First-principles data

With DFT-r2SCAN, we obtain for fluorite-type SnO2 (Fm-3m) a theoretical density of 7.648 g/cm³, a mean distance to the closest neighbouring atom of 2.199 angstrom, a length of lattice vector a of 5.077 angstrom and a mean Sn-site bond distance (CN = 8) of 2.199 angstrom. Experimentally, SnO2 (tetragonal, P42/mnm) has a density of 6950 kg/m³, or 6.95 g/cm³ (293 K).
With DFT-r2SCAN, we obtain for lutetium tantalate (Imm2) a theoretical density of 8.978 g/cm³, a mean distance to the closest neighbouring atom of 1.993 angstrom, a length of lattice vector a of 6.914 angstrom, a b lattice parameter of 6.936 angstrom and a unit-cell edge length c of 12.96 angstrom. Experimentally, LuTaO4 (phase not stated) has a density of 9.75 g/cm³.
Calculations on Ga2OTeI2 (Pmm2) with r2SCAN+rVV10 yield a theoretical density of 5.884 g/cm³, a mean distance to the closest neighbouring atom of 2.539 angstrom, a length of lattice vector a of 3.869 angstrom, a b lattice parameter of 4.458 angstrom, a unit-cell edge length c of 8.783 angstrom and a d_avg (Ga site to first-shell neighbours) of 2.470 angstrom.
Calculations on titanium carbide (P63mc) with DFT-PBE yield a theoretical density of 4.173 g/cm³, a mean distance to the closest neighbouring atom of 2.045 angstrom, a length of lattice vector a of 3.562 angstrom, a unit-cell edge length c of 8.673 angstrom and a mean Ti-site bond distance (CN = 4) of 2.080 angstrom. As measured, TiC (cubic, Fm-3m) has a density of 4.9 g/cm³.
With DFT-PBEsol, we obtain for molybdenum phosphide (I41md) a theoretical density of 7.429 g/cm³, a mean distance to the closest neighbouring atom of 2.437 angstrom, a length of lattice vector a of 3.194 angstrom, a unit-cell edge length c of 11.12 angstrom and a mean Mo-site bond distance (CN = 6) of 2.443 angstrom. Measurements on MoP (hexagonal, P-6m2) find a density of 7.34 g/cm³ (298 K).
With DFT-PBEsol, we obtain for Heusler TiFe2Sn (Fm-3m) (+1% biaxial strain in the (001) plane) a theoretical density of 8.585 g/cm³, a mean distance to the closest neighbouring atom of 2.595 angstrom, a minimum distance from Sn to its nearest neighbors of 2.595 angstrom, a distance from tin to the furthest atom in its first coordination sphere of 2.595 angstrom and a (001) out-of-plane strain of -0.699 %.
Calculations on Sn4CaO8 (R-3m) with DFT-PBEsol yield a theoretical density of 5.038 g/cm³, a mean distance to the closest neighbouring atom of 2.163 angstrom, a length of lattice vector a of 6.548 angstrom, a unit-cell edge length c of 17.12 angstrom and a mean Sn-site bond distance (CN = 6) of 2.194 angstrom.
With rev-vdW-DF2, we obtain for HgSeWO6 (P-421m) a theoretical density of 7.462 g/cm³, a mean distance to the closest neighbouring atom of 1.841 angstrom, a length of lattice vector a of 5.226 angstrom, a unit-cell edge length c of 9.117 angstrom and a mean Se-site bond distance (CN = 4) of 1.924 angstrom.